{"formula": "Cs2Pt", "sg": "P63/mmc, hexagonal", "xc": "r2SCAN", "net magnetic moment [μB per atom]": 0.0}